Task: estimate the rVV10 result for Se-site Cd (site 2 of 2) in 2H epsilon-gallium(II) selenide (1 out of 16) (remark: doubtful).
Answer: substitution energy E_sub 2.4 eV

Task: estimate the GAM result for Zr4NiP (zirconium nickel phosphide) (space group P4/mcc, No. 124).
Answer: mean density of states in a window of roughly ±0.4 eV centred on E_F 0.938 states/eV per atom

Q: What does MGGAC give for Ba5Co5O14 (barium cobalt oxide) (space group P-3m1, No. 164) (remark: doubtful)?
A: The largest on-site spin moment is 3.125 μB.

Q: What does optPBE-vdW give for Ag substituting for Au in Sr2AuGa4Ge3 (space group P-4m2) (1 in 4)?
A: The mean density of states in a window of roughly ±0.4 eV centred on E_F is 0.319 states/eV per atom.

Q: What does DFT-r2SCAN give for ordered Ga0.5Al0.5P (space group R-3m, No. 166)?
A: The volume per atom is 21 Å³ per atom.

Q: What does DFT-PBEsol give for MnPt8 (space group I4/mmm)?
A: The volume per atom is 15 Å³ per atom.

Task: estimate the DFT-PBEsol result for K substituting for Ba in BaSr (space group P63/mmc) (1 in 18).
Answer: mean density of states in a window of roughly ±0.4 eV centred on E_F 1.490 states/eV per atom

Task: estimate the DFT-PBEsol result for Rb2WF4Cl2 (space group C2/m).
Answer: mean density of states in a window of roughly ±0.2 eV centred on E_F 1.186 states/eV per atom, VRH shear modulus G 7.34 GPa, Hill-averaged Young's modulus 19.12 GPa, Poisson's ratio (Voigt–Reuss–Hill average) 0.302, v_L (polycrystal) 2.441 km s⁻¹ and aggregate shear-wave velocity V_S 1.299 km s⁻¹

Task: estimate the HISS result for the (100) surface of Nb2MoGa2 (space group P4/mbm) (13.5 Å film) (remark: doubtful: it includes the strain energy of another functional's geometry).
Answer: surface energy σ 2.9 J/m²

Q: What does MACE-MPA-0 (machine-learned potential) give for intermetallic Ir4Rh5Ni (space group P4/mmm, No. 123)?
A: The E_f is 0.0 eV atom⁻¹.

Task: estimate the DFT-HSE06 result for the (001) surface of HfTi4C2N3 (space group C2/m, No. 12) (thickness t = 9.7 Å).
Answer: work function Φ 3.7 eV

Task: estimate the DFT-r2SCAN result for the (010) surface of Be2ZnTe3 (beryllium zinc telluride) (space group Cc, No. 9) (thickness t = 18.3 Å).
Answer: surface energy σ 0.4 J/m²